Formula	Case	Method	Remark	Result
gaseous AlMe(SMe)	name: (methanethiolato)(methyl)aluminium	G0W0@ωB97X-D3(BJ)//ωB97X-D3(BJ)	not checked against measurements	binding energy of occupied level 13, counted from the highest, with levels of like energy grouped 22.1 eV; binding energy of occupied level 14, counted from the highest, with levels of like energy grouped 24.0 eV
gaseous Ir(iPr-amd)(C2H4)	name: (N,N'-diisopropylacetamidinato)(ethylene)iridium	G0W0@ωB97X-D3(BJ)//ωB97X-D3(BJ)	not checked against measurements	binding energy of occupied level 13, counted from the highest, with levels of like energy grouped 13.6 eV; binding energy of occupied level 14, counted from the highest, with levels of like energy grouped 14.3 eV; binding energy of occupied level 15, counted from the highest, with levels of like energy grouped 14.6 eV; binding energy of occupied level 16, counted from the highest, with levels of like energy grouped 15.2 eV; binding energy of occupied level 17, counted from the highest, with levels of like energy grouped 15.4 eV; binding energy of occupied level 18, counted from the highest, with levels of like energy grouped 16.3 eV